DFT results

formula; case; method; remark; formation energy at the electrode's Fermi level (against graphite and N2 molecules) [eV]
C on N's site in a stack of amorphous HfO2 between TiN(001) electrodes; in the electrode's outer plane at interface 1, at a site bonded to 5 Ti, 8.6×10¹³ per cm²; r2SCAN meta-GGA; "one site in one model; not checked against measurements"; 2.15